crystal; space group; case; functional; strain-induced change in total energy [meV/atom]; uniaxial stress (tension positive) [GPa]
Ta2O5; No. 65; [010] axis strained uniaxially by +0.75%; SevenNet-0 (machine-learned potential); 0.623; 1.842